First-principles data

Q: What does rev-vdW-DF2 give for tetragonal Ga5IrTi (space group P4/mmm)?
A: The density of states within about 0.4 eV of the Fermi level is 0.474 states/eV per atom.

Q: What does PBEsol give for rhombohedral CoCu3Ni3 (space group R3m)?
A: The density of states within about 0.2 eV of the Fermi level is 0.961 states/eV per atom, the spin polarisation near the Fermi level is -63.21 % and the largest spin moment on one atom is 1.637 μB.

Q: What does r2SCAN+D3(BJ) give for monoclinic Mo2S3Se (space group Pm)?
A: The volume is 18.5 Å³ per atom.

Task: estimate the HSE06 result for Cu_i× in monoclinic K2S4SbY (space group P2/m) (32-atom supercell) (remark: doubtful).
Answer: calculated widest gap near the Fermi level 0.937 eV

Q: What does r2SCAN give for Ag_Co in full-Heusler Co2FeGa (1-in-16 replacement)?
A: The lattice constant a is 5.723 Å, the mean distance from the doped site to its 8 nearest neighbours is 2.579 Å and the change in volume per atom is 2.773 %.

Task: estimate the r2SCAN+D3(BJ) result for the (100) surface of Ag2GeS2Se (space group Cmc21) (11.8 Å film).
Answer: surface energy 0.33 J/m²

Q: What does SOGGA give for FeCo2Pd2 (space group P-1)?
A: The magnetic moment is 1.37 μB per atom.

Task: estimate the r2SCAN result for Ag_In (11-fold site) in tetragonal CaIn5Pt (space group P4/mmm) (1-in-20 replacement).
Answer: substitution energy 0.34 eV

Task: estimate the r2SCAN+D3(BJ) result for Cd substituting for Ag in Ag3VTe4 (space group P-43m) (1 in 12).
Answer: net spin moment of the cell 1 μB and largest spin moment on one atom 1.085 μB

Task: estimate the LDA result for orthorhombic BiInTe (space group Pnma) (remark: doubtful: it includes the strain energy of another functional's geometry).
Answer: formation energy -0.16 eV per atom

Q: What does EAM (force field) give for tetragonal Al5Ni (space group P4/mmm)?
A: The volume is 14.7 Å³ per atom.

Q: What does LDA give for Cl substituting for Se in Sc2Se (space group P63/mmc) (1 in 8)?
A: The density of states within about 0.4 eV of the Fermi level is 1.250 states/eV per atom.

Task: estimate the PBEsol result for B_N in δ-NW (space group P-6m2) (B doping level: 5.56%).
Answer: density of states within about 0.4 eV of the Fermi level 0.468 states/eV per atom

Q: What does PBEsol give for tetragonal Au4BiPd5 (space group P4/mmm)?
A: The density of states within about 0.2 eV of the Fermi level is 0.453 states/eV per atom, the elastic constant C11 is 168.7 GPa, the elastic constant C12 is 174.7 GPa, the elastic constant C13 is 144.3 GPa, the elastic constant C33 is 217.7 GPa and the elastic constant C44 is 69.70 GPa.

Q: What does PET-OMat-S+D3(BJ) (machine-learned potential) give for monoclinic Hf4SSe7 (space group Pm)?
A: The bulk modulus is 32 GPa.

Q: What does LDA give for orthorhombic Ge3N8SiZr2 (space group Imm2)?
A: The calculated gap between filled and empty levels is 0.068 eV.

Task: estimate the SOGGA result for Sn_Ti (next to 3 C) in rhombohedral Al2C2NTi5 (space group R-3m) (1-in-20 replacement) (remark: doubtful: it includes the strain energy of another functional's geometry).
Answer: substitution energy 3.88 eV

Task: estimate the PBEsol+SOC result for monoclinic MnO6Y2Zn (space group C2/m).
Answer: largest spin moment on one atom 2.701 μB and largest orbital moment on one atom, in size 0.022 μB

Task: estimate the vdW-DF2 result for a neutral Sc-on-Y antisite in YSc4 (space group C2/m) (30-atom cell, Y-rich) (remark: doubtful: it includes the strain energy of another functional's geometry).
Answer: formation energy -0.13 eV

Q: What does PET-OMat-S (machine-learned potential) give for cubic Ni4PdS8 (space group F-43m)?
A: The shear modulus (Hill average) is 27.48 GPa, the Young's modulus (Hill average) is 73.93 GPa, the elastic constant C11 is 105.1 GPa, the elastic constant C12 is 66.85 GPa, the elastic constant C44 is 35.02 GPa and the Poisson's ratio (Hill average) is 0.345.

Q: What does MS-B86bl give for P_Se in rhombohedral Pd3Se2Tl2 (space group R-3m) (1-in-8 replacement)?
A: The density of states within about 0.4 eV of the Fermi level is 0.474 states/eV per atom.

Q: What does r2SCAN+SOC give for Zn_Pt× in tetragonal NbPtRhZn (space group I-4m2) (32-atom simulation cell, with respect to the elemental phases) (remark: doubtful: it includes the strain energy of another functional's geometry)?
A: The formation energy is 1.56 eV.

Q: What does HSEsol give for tetragonal IrN2Sr2 (001) (space group I4/mmm) (d_slab = 12.4 Å) (remark: doubtful: it includes the strain energy of another functional's geometry)?
A: The surface energy is 0.79 J/m².

Q: What does HISS give for BaVS3 (space group Cmc21)?
A: The largest spin moment on one atom is 1.113 μB.

Q: What does r2SCAN give for ZrNiAl-type RuScSi (10-10) (d_slab = 11.9 Å)?
A: The mean distance to the nearest neighbour is 2.535 Å, the distance between the film's outermost nuclei is 10.58 Å and the shortest distance between two atoms is 2.379 Å.

Task: estimate the optB88-vdW result for monoclinic AuIrTi (100) (space group C2/m) (d_slab = 13.1 Å).
Answer: work function 4.67 eV

Task: estimate the PET-OMat-S (machine-learned potential) result for orthorhombic AlCoMoTi3 (space group Amm2).
Answer: volume 15.1 Å³ per atom

Q: What does r2SCAN give for orthorhombic Ge3MoPd2 (010) (space group Pmc21) (d_slab = 9.3 Å)?
A: The density of states within about 0.2 eV of the Fermi level is 0.589 states/eV per atom.

Q: What does HISS give for Ti_V (site 1 of 3) in orthorhombic Rh4RuV3 (space group Amm2) (1-in-12 replacement) (remark: doubtful: the cells may be in different spin or electronic states, so their differences needn't come from the stated change)?
A: The density of states within about 0.4 eV of the Fermi level is 0.357 states/eV per atom and the net spin moment of the cell is 13.16 μB.

Q: What does HSE06 give for a neutral As-on-Pd antisite (site 1 of 3) in Ba2Pd4ZnAs3 (space group P-4m2) (30-atom cell, from the pure elements) (remark: doubtful: it includes the strain energy of another functional's geometry)?
A: The formation energy is 1.41 eV.

Task: estimate the HSE06 result for orthorhombic Mo2Nb3TaW6 (space group Immm).
Answer: density of states within about 0.4 eV of the Fermi level 0.403 states/eV per atom and energy of mixing from NbW2Mo and NbW2Ta in the Immm structure -5.956 meV/atom

Task: estimate the r2SCAN result for Ag_Ni in Ni3Sn-type InNi3 (Ag doping level: 5.56%).
Answer: density of states within about 0.4 eV of the Fermi level 0.830 states/eV per atom and largest spin moment on one atom 0.386 μB